Computed values

Within PBEsol on r2SCAN+rVV10 geometries, a slab model of the orthorhombic Pca21 Hf0.5Zr0.5O2 (011) surface (free-standing, 8 cation layers) (polar axis c, Hf and Zr in alternate planes, at +3% biaxial strain, with 1 × (OH⁻ added on the positive face and H⁺ added on the negative face) per 40 Å² cell) (remark: not checked against measurements) is found to have a surface formation energy (mean of both faces, relative to the equally strained crystal and free H2O at 0 K) of 1.11 J m-2, an energy relative to the bulk monoclinic (P21/c) phase without strain and free H2O at 0 K of 467.6 meV per cation and a parent-crystal energy at the film's strain, referenced to the bulk monoclinic P21/c phase at zero strain of 122.3 meV per cation.
Within r2SCAN+rVV10, an unsupported 5-cation-layer HfO2 (111) slab cleaved from the centrosymmetric orthorhombic Pbcn phase (Miller indices referred to a 4.9 × 5.7 × 5.2 Å cell, NH substituted for O, 2 per 48 Å² surface cell on each side) (remark: not checked against measurements; it may have no barrier to the lower form; only metastable) is found to have a surface formation energy (mean of both faces, relative to the crystal and free NH3 and H2O at 0 K) of 2.42 J m-2, a relative energy ΔE with the bulk m-phase (P21/c) and isolated NH3 and H2O at 0 K as reference states of 848.7 meV per cation, a ΔE per O → NH substitution vs. the bare slab (NH3 in, H2O out, negative if favorable) of 1.079 eV and an energy relative to the most stable structure found for this film of 97 meV per cation.